orthorhombic Mg5Y3 in Cmmm, point defect V_Mg^0 (site 2 of 3), 32-atom cell, Y-rich by MACE-MPA-0 (machine-learned potential) => energy of formation 1.06 eV
orthorhombic MgRh3In2 in Cmmm by PET-OMAD-S (machine-learned potential) => GH 74.11 GPa, Hill-averaged Young's modulus 190.5 GPa, Poisson's ratio νH in the Hill approximation 0.285, longitudinal sound velocity vl (polycrystalline) 4.986 km s⁻¹, isotropic aggregate VS 2.734 km s⁻¹, elastic Debye temperature θD 362.4 K
tetragonal TiCoNiCu in P4mm, (110) surface, 6.3 Å film by DFT-PBEsol => near-Fermi-level density of states (DOS, window half-width ≈ 0.2 eV) 0.877 states/eV per atom, spin polarization P close to the Fermi level -29.86 %, maximum local spin moment 0.609 Bohr magnetons
CV2 in P-3m1 by rev-vdW-DF2 (remark: doubtful: the average over energy may be far from the value at the Fermi level itself, and can even change the other way) => near-Fermi-level density of states (DOS, window half-width ≈ 0.4 eV) 0.638 states/eV per atom
Ba2CaPd3Bi4 in P-4m2, neutral Pd-on-Bi antisite (site 2 of 3), 30-atom cell by DFT (LDA) => near-Fermi-level density of states (DOS, window half-width ≈ 0.4 eV) 0.523 states/eV per atom
orthorhombic Rb2RhCo2S4 in Fmmm, (110) surface, 9.8 Å film by DFT-PBEsol => magnetic moment per atom 0.44 μB/atom
NbFe2Te3 in P21/m, sheet, 1 layer by rVV10 => cleaving energy 0.46 J/m2
tetragonal Ta4WMn5 in P4/mmm, (101) surface, 11.8 Å film by HSE12 (remark: doubtful: it includes the strain energy of another functional's geometry) => γ_surf 4.10 J/m2
monoclinic Y3Al2S6 in C2/m by DFT (r2SCAN) => near-Fermi-level density of states (DOS, window half-width ≈ 0.4 eV) 0.473 states/eV per atom, mixing energy relative to Al5S6 and Y5S6 in the C2/m structure 121.3 meV per atom
LaNiO2 in P4/mmm, Cr substituting for Ni, 1 in 8 by PBEsol+DMFT => largest long-lived d-shell local moment in the paramagnetic state 3.618 Bohr magnetons, largest equal-time local magnetic moment of any d shell 3.727 Bohr magnetons
La2Y2PtCu3 in Pmm2 by hybrid DFT (HSE06) => isotropic aggregate VS 1.634 km s⁻¹, elastic Debye temperature θD 190.0 K
tetragonal Zn4S2SeTe in P-4m2, point defect Se_Te^0, 32-atom cell by hybrid DFT (HSE06) => calculated largest spacing between adjacent energy levels near the Fermi level 1.942 eV, calculated occupied-unoccupied gap 1.942 eV
monoclinic Ti3SiGe5 in C2 by DFT (r2SCAN) => volume 15.5 Å3/atom
tetragonal Zr2Ni2Ag in P4/mbm, point defect Co_Ni, 1 in 12 by DFT (r2SCAN) => near-Fermi-level density of states (DOS, window half-width ≈ 0.4 eV) 0.720 states/eV per atom
orthorhombic BaPd4B in Pnma, point defect V_Ba^0, 24-atom cell by DFT-PBEsol => near-Fermi-level density of states (DOS, window half-width ≈ 0.4 eV) 0.329 states/eV per atom
trigonal ZrNbAlC in P-3m1, (10-10) surface, 8.3 Å film by r²SCAN+rVV10+SOC => vacuum work function 4.00 eV
β-Y2Si2O7 in C2/m, Na substituting for Y, 1 in 6 by MACE-MPA-0 (machine-learned potential) => substitutional energy 8.11 eV
orthorhombic RuNi4 in Immm by PBEsol+DMFT => largest long-lived d-shell local moment in the paramagnetic state 0.233 Bohr magnetons, largest equal-time local magnetic moment of any d shell 1.566 Bohr magnetons, quasiparticle mass enhancement factor m*/mb 1.742
orthorhombic TiCoCu2 in Fmmm by DFT (LDA) => near-Fermi-level density of states (DOS, window half-width ≈ 0.4 eV) 0.437 states/eV per atom
tetragonal MnFeAl4 in P4/mmm by SevenNet-l3i5 (machine-learned potential) => frequency of the lowest Γ-point optical mode (negative values denote imaginary frequencies) 77.02 cm^-1
monoclinic Sr6IrRhC6P4N2 in Pm by DFT-PBEsol => GH 17.12 GPa, Hill-averaged Young's modulus 43.53 GPa, Γ-point frequency of the computational cell's topmost phonon branch 1781 cm^-1, mixing energy relative to Sr3IrC3P2N and Sr3RhC3P2N in the Pm structure -5.739 meV per atom, Poisson's ratio νH in the Hill approximation 0.272, longitudinal sound velocity vl (polycrystalline) 3.592 km s⁻¹
monoclinic Y6CSe3S2 in C2/m, (010) surface, 11.6 Å film by DFT (LDA) => near-Fermi-level density of states (DOS, window half-width ≈ 0.2 eV) 0.595 states/eV per atom
hexagonal CaCdPH in P63mc, (11-20) surface, 8.4 Å film by hybrid DFT (HSE06) => calculated band gap 2.31 eV
A15 V3Pt in Pm-3n, Cu substituting for Pt, 1 in 8 by DFT (r2SCAN) => substitutional energy 2.00 eV